DFT results

a-Ti₀.₅₀Si₀.₅₀/Si interface model 17 with In_Si in plane 2 (site 1, 4 Si in the first shell) | HSE06+SOC | bulk-to-site segregation energy: -0.953 eV | ΔΦBn: 0.189 eV
Rh Σ19(331) GB with co-segregated H (interstitial site 2) and Si (small-volume substitutional site) | PET-MAD (a learned potential) | per-defect segregation energy: -0.187 eV | excess volume ΔV/A: 1.06 Å
CHF + H₃C–SiH₂CH₃ insertion reaction | CCSD(T) at the basis limit | insertion activation energy ΔE‡: 20.42 kJ/mol | overall reaction energy: -327.58 kJ/mol | singlet-triplet energy difference of the attacking reactant: 66.52 kJ/mol
Σ11(113) GB in Rh with two H interstitials (sites 1 and 2) | LDA (CP2K, unrelaxed, minimal basis) | specific resistance AR: 0.2043 fΩ m²
Pt hopping along O-Si⁴⁺-O at a Si(110)/SiO2 interface, model G (around 40: Si-O-Si 165° and 133°) at -0.1% strain | PET-MAD (a learned potential) | total-energy change for the migration step: 2.98 eV | migration barrier: 2.98 eV
a Σ11(332) grain boundary in Mo with O in hole 2 and O in hole 3 | PET-MAD (a learned potential) | per-defect segregation energy: -2.44 eV | excess volume ΔV/A: 0.535 Å
Σ19(331) coincidence site lattice (CSL) boundary of Cu | PET-MAD (a learned potential) | γGB: 0.912 J/m² | excess volume ΔV/A: 0.260 Å
Mo Σ5(310) grain boundary with C at interstitial site 1 | r²SCAN (VASP, on a learned potential's structure, mesh ang: 32) | per-defect segregation energy: -2.47 eV
Σ27(115) grain boundary in Co with substitutional B at the tight site | PET-OMATPES (a learned potential, grain ang: 16, relaxed ang: 12) | per-defect segregation energy: -1.77 eV | excess volume ΔV/A: 0.368 Å
Sb_Ge at film site 4 of the a-Ti₀.₅₀(Si,Ge)0.50/Si₀.₅Ge₀.₅ contact (wide sample 8, neighbors: 1 Ti, 3 Ge, 1 Si) | HSE06+SOC | bulk-to-site segregation energy: -1.54 eV | ΔΦBn: -0.063 eV
2-fold supercell of the Σ5(210) boundary in Cu with C segregated interstitially at positions 1 and 2 | PET-MAD (a learned potential) | per-defect segregation energy: -1.18 eV | γGB: -0.35 J/m² | excess volume ΔV/A: 0.828 Å
H₂(HO)Si–OH | ωB97M-V (PySCF) | Si–O BDE: 5.632 eV | ΔE for the reaction with one F atom: -1.175 eV
(112̄3)-plane grain boundary in elemental Ru | LDA (CP2K, unrelaxed, minimal basis) | specific resistance AR: 0.4832 fΩ m²
O2 on a monolayer of Pt on Ir(111), with oxygen at 1/4 ML | the mean of r²SCAN and BEEF-vdW | E_act (O₂ diss.): 1.2 eV | dissociative ΔE_ads of O₂: 0.169 eV | surface work function φ prior to O₂ adsorption: 6.05 eV
(112̄3) grain boundary in ruthenium with fluorine occupying interstitial position 1 | LDA (SIESTA, on a learned potential's structure, single-ζ) | specific resistance AR: 0.6523 fΩ m²
C hopping along Si⁰-Ge(for Si³⁺)-CH2(for O) at a Si(110)/SiO2 interface, model G (entry 7: Si-Si 2.42 Å, Si-O-Si 128°) at +4.0% strain | PET-MAD (a learned potential) | formation energy referenced to the atom in crystalline Si: 2.10 eV | total-energy change for the migration step: -2.33 eV
Ga for Si in plane 4 (site 1, with 2 Ge and 2 Si as neighbours) at a contact of amorphous Ti0.50(Si,Ge)0.50 on Si0.5Ge0.5, sample 14 | HSE06+SOC | bulk-to-site segregation energy: -0.427 eV | ΔΦBn: 0.740 eV
C-decorated Ru (101̄2) grain boundary (interstitial sites 1 and 3 occupied) | PET-MAD (a learned potential) | per-defect segregation energy: -0.408 eV | γGB: -0.0232 J/m² | excess volume ΔV/A: 0.758 Å
process in which HF and CH₃OH jointly react with HF₂Si-OH | OrbMol (a learned potential, on PBE0 structures) | energy barrier: -0.324 eV | energy of reaction: -0.338 eV
the insertion of SnH(SiH3) into H3Sn-NH2 | ωB97M-V (Psi4, def2-TZVPD) | binding energy of the pre-reaction complex: 104.33 kJ/mol | insertion activation energy ΔE‡: -38.45 kJ/mol | overall reaction energy: -135.80 kJ/mol
wide sample 10 of the Si₀.₅Ge₀.₅/amorphous Ti₀.₅₀(Si,Ge)0.50 interface with P in place of Si at site 1 of layer 3 (surrounded by 1 Ge and 3 Si) | r²SCAN | volume change on adding the dopant: -0.811 Å³ | energy remaining after the dopant is removed: 0.00080 eV | magnitude of the volume change remaining once the dopant is removed: 0.15 Å³
B impurity occupying Si site 11 in the amorphous Ti₀.₅₀Si₀.₅₀ contact film on Si (sample 7, neighbouring atoms: 7 Ti and 2 Si) | a tunnelling model on HSE06+SOC | log10(ρc [Ω·cm²]): -8.51
O/Be(1 ML)/Co(0001) (ε = -4.5%) | PET-MAD (a learned potential) | E_ads(O) at 1/4 ML: -5.11 eV | oxygen adsorption energy for the coverage step from 1/4 to 1/2 ML: -5.13 eV | incremental adsorption energy of O from 1/2 to 1 ML coverage: -2.85 eV | ν⊥(O) at 1/4 ML: 517 cm⁻¹
substitutional Al on Si site 2 (1 Ti, 2 Ge and 2 Si neighbors) in plane 1 of the amorphous Ti₀.₃₃(Si,Ge)0.67/Si₀.₅Ge₀.₅ interface (sample 2) | HSE06+SOC | bulk-to-site segregation energy: -0.537 eV | ΔΦBn: 0.113 eV